| Crystal | System | Method | Remark | Result |
|---|---|---|---|---|
| the reaction MoO2F2* + AlH3* → AlH3F* + MoO2F* on Mo(110) | - | harmonic transition-state theory on r²SCAN+rVV10//rev-vdW-DF2 | the same calculation in rev-vdW-DF2 missed its lab check on barriers; a much lower path may exist; DFT didn't follow the whole path; a reactant or product has no intact minimum | log₁₀(k_1/s⁻¹), forward step, per site with θ = 1 for each adsorbed reactant, T = 200 °C -0.2; log₁₀(k_1/s⁻¹), forward step, per site with θ = 1 for each adsorbed reactant, T = 300 °C 2.0; log₁₀(k_1/s⁻¹), forward step, per site with θ = 1 for each adsorbed reactant, T = 400 °C 3.6 |
| the reaction Al(CH3)BrCl* → Al(CH3)Cl* + Br* on Al-terminated γ-TiAl(110) | - | RPBE//rev-vdW-DF2 | - | E_a from the adsorbed reactant 0.14 eV; E_a,app (from the gas-phase reactant) -0.83 eV |
| gas-phase dissociation CH2FCHF⁻ (in loosely held pieces) → CHF=CHF + H⁻ | parent molecule: 1,2-difluoroethyl radical | ωB97M-V//ωB97X-D3(BJ) | not checked against measurements | 0 K dissociation energy 2.95 eV |
| gaseous Si(O)MeF | name: fluoro(methyl)oxosilicon | ωB97X-D3(BJ) | - | zero point energy (ZPE) 1.188 eV; lowest vibrational frequency in the harmonic approximation 90 1/cm; highest harmonic vibrational frequency 3188 1/cm |
| amorphous phase of In-Ga-Zn-O with 2:1:3 cation stoichiometry | In atom (bonded to 5 O and 1 H; to 6 O without the defect; 2.11 Å from the defect) at an O vacancy holding one H (charge -1; as H on metal; the missing O was bonded to 2 In and 1 Zn; nearest metals Zn at 1.8 Å, In at 2.1 Å, In at 2.3 Å, In at 3.3 Å and In at 3.4 Å) | LAK on r²SCAN geometries | such values missed their lab check, which had only other elements; a learned potential made the glass; metals trap two of the electrons, and in HSE06 such forms are almost never as stable as charge +1; includes a lasting rearrangement of the glass | nuclear quadrupole interaction constant C_Q(¹¹⁵In) 280 MHz |
| HCl* + O* → OH* + Cl* on NiAl (110), mixed Al–Ni terminated surface | - | harmonic transition-state theory on r²SCAN+rVV10//rev-vdW-DF2 | the same calculation in rev-vdW-DF2 missed its lab check on barriers | log10 of the reverse rate constant in s⁻¹ at 300 °C, per site at unit coverages 6.1 |
| Si(111):Cl with one Cl per top Si | etch step (*Si)2SiCl2 + HCl(g) → (*Si)SiCl3 + *SiH (HCl breaking the Si-Si back bond; once the site has reacted with 1 HCl), cell area 1.15 nm² | r²SCAN+rVV10 | includes the strain of a crowded layer | r(Si-Cl) at the TS, bond formed 2.35 Å; r(Si-H) at the TS, bond formed 1.94 Å; interatomic Cl-H distance in the activated complex (bond cleaved by the reaction) 1.43 Å; Si-Si interatomic distance at the saddle point, a bond the reaction breaks 3.09 Å; lower bound on the magnitude of the transition-state imaginary frequency 572 1/cm |
| B at the Σ7 STGB (boundary plane (21-30), tilt axis [0001]) in hcp Ru | interstitial, 1.64 solute atoms/nm² | r²SCAN + Landauer transport | this method missed its lab check on pure metals' clean boundaries; may not be converged | ΔRA relative to the clean boundary 0.044 fΩ m²; RA product 0.620 fΩ m²; R̄ 47.6 %; Landauer conductance per unit area 0.7683 ×10¹⁵ S/m² |